{"compound": "Ge2BiSbTe5", "space_group": "P1", "method": "DFT (PBEsol)", "lattice constant a [Å]": 6.046, "lattice constant b [Å]": 7.349, "lattice constant c [Å]": 7.389, "density [g/cm³]": 6.755, "mean distance to the nearest neighbour [Å]": 2.854}
{"compound": "Ga2Al3P2As3", "space_group": "R3m", "system": "+1% uniaxial strain along [1-100]", "method": "DFT (PBEsol)", "volume [Å³ per atom]": 21.9}
{"compound": "HfZr3O8", "space_group": "P-4m2", "system": "-1.5% biaxial strain in the (001) plane", "method": "DFT (PBE)", "remark": "doubtful", "hole mass (harmonic mean over directions) [m_e]": 1.253}
{"compound": "hexagonal dicobalt germanide", "space_group": "P63/mmc", "method": "r2SCAN meta-GGA", "density of states within about 0.2 eV of the Fermi level [states/eV per atom]": 0.893}